Computed values

Crystal  Symmetry  Functional  Result  experimental value
Co3 Ge4 Zr2  Cmce, #64  r2SCAN  nearest-neighbour bond length d(Co–Ge) 2.34 Å; nearest-neighbour bond length d(Zr–Ge) 2.82 Å  -
FeCoAl  P3m1  r2SCAN  magnetisation μ_0M 1.10 T; spin polarization at the Fermi level -38 %  -
Cl6 Cs1 K1 Pb2  R3, #146  r2SCAN+rVV10  E_f -1.8 eV atom⁻¹  -
Al1 Au4 La1 Mg2  R-3m, #166  r2SCAN  average QTAIM atomic volume of La 22.8 Å³; average QTAIM atomic volume of Mg 6.2 Å³; average QTAIM atomic volume of Au 29.6 Å³; average QTAIM atomic volume of Al 8.0 Å³  -
O6 Pd1 Rb1 Te1  P312, #149  r2SCAN  EFG V_zz (O) -10.7 ×10²¹ V/m²; (V_xx − V_yy)/V_zz at the O site 0.86; absolute value of the nuclear quadrupole coupling constant of oxygen 6.61 MHz; highest-frequency O NQR line 1.79 MHz  -
B1 Co3 O7 P1  Cm, #8  r2SCAN+U  hydrostatic pressure coefficient of the energy gap -21.3 meV/GPa; calculated dE_g/d ln V 2.30 eV; calculated a_V (lowest direct gap) 2.23 eV; d(log moment)/d(log volume) 0.05; inverse volume compressibility 108 GPa  -
Al1 Hf1 La1 Pt2  I-4m2, #119  r2SCAN  N(E_F) with SOC 0.81 per eV per atom; spin-orbit-corrected cohesive energy E_coh 5.87 eV atom⁻¹  -
Rb4P2S6·6H2O  P21/c, #14  r2SCAN  electron mass parallel to the b-axis 1.2 m0; electron effective mass along an axis tilted 4 degrees from [10−1] 1.2 m0; electron effective mass along an axis tilted 4 degrees from [101] 2.7 m0  -
Ag2 Mg3 Y2  C2/m, #12  r2SCAN  free-carrier plasma frequency 4.45 eV; rms band velocity at the Fermi level 5.06 ×10⁵ m/s; λ × ρ_0 13.7 ×10⁻¹⁶ Ω m²; smallest principal plasma frequency 3.95 eV; largest principal plasma frequency 5.00 eV; resistivity–mean free path product along the best axis 11.3 ×10⁻¹⁶ Ω m²  -
Fe1 La2 N2  I4/mmm, #139  HSE06  calculated band-gap energy 0.0 eV  -
Cu1 La2 N1  Cmcm, #63  r2SCAN  ρλ product along the least favorable axis 32.1 ×10⁻¹⁶ Ω m²  -
Ca1 O3 Pt1  P6322, #182  r2SCAN  average QTAIM atomic volume of Ca 12.1 Å³; average QTAIM atomic volume of Pt 13.3 Å³; average QTAIM atomic volume of O 14.4 Å³  -
B2 Fe2 Zr1  I4/mmm, #139  r2SCAN  orbital-resolved DOS at E_F for Zr 4d (eV⁻¹ per Zr atom) 0.34; orbital-resolved DOS at E_F for Fe 3d (eV⁻¹ per Fe atom) 0.38; orbital-resolved DOS at E_F for B 2p (eV⁻¹ per B atom) 0.13  -
hauerite (MnS2)  -  r2SCAN  B_0 66 GPa  bulk modulus = 76 GPa (hauerite, static compression)
BiMg2IrO8  Cmmm  r2SCAN  elastic modulus c44 71.7 GPa; elastic modulus c55 87.0 GPa; elastic modulus c66 26.2 GPa  -
CaPd2Ga  P63/mmc  r2SCAN  elastic modulus c11 143 GPa; elastic modulus c12 72.8 GPa; elastic modulus c13 36.2 GPa; elastic modulus c33 71.3 GPa; elastic modulus c44 28.7 GPa  -